Simulation summary

According to r2SCAN meta-GGA, the Nb3O7(20-1) surface (space group C2/m, No. 12) has a WF of 3.13 eV.

According to r2SCAN meta-GGA, the Pd5Tl3(10-12) surface (space group P-3m1, No. 164) has a WF of 4.24 eV.